Calculated properties

With r2SCAN+rVV10, we obtain for the reaction Ca-O + HF → Ca-F + H-O of one molecule with one Ca-O bond in CaMgSi2O6 (amorphous) (at one 2.43 Å bond picked as typical, with the attacked Ca bonded to 7 O, and the leaving O to 1 Si and 3 Ca at angles of 105°, 110° and 117° to the bond, in the product) (remark: a learned potential made the glass; other bonds change too) a Bader charge of the attacked Ca of 1.63 e, a Bader charge of the leaving O of -1.55 e, a Bader charge of the molecule's F of -0.81 e and a Bader charge of the transferred H of 0.68 e.